Computed values

tetragonal CrPdAl2 [P4/mmm] by r2SCAN meta-GGA -> compression modulus 131 GPa
Mg6PdPt [R-3m] by r2SCAN meta-GGA -> average Bader volume per Mg atom 6.9 Å³, average Bader volume per Pd atom 48.6 Å³, average Bader volume per Pt atom 51.5 Å³
tetragonal La2Au3Sn6 [I4mm] by r2SCAN meta-GGA -> optical reflectivity R at 450 nm 59 %, optical reflectivity R at 550 nm 60 %, optical reflectivity R at 633 nm 58 %, optical reflectivity R at 650 nm 58 %
tetragonal Ac2Ti2O5S2 [I4/mmm] by r2SCAN shifted to the HSE06 gap -> refractive index in the long-wavelength limit 2.35, electronic dielectric constant 5.54, 589 nm refractive index 2.50, long-wavelength Δn 0.009, Δn at 589 nm 0.011, photon energy hν at the 1 per micron onset of direct absorption 2.66 eV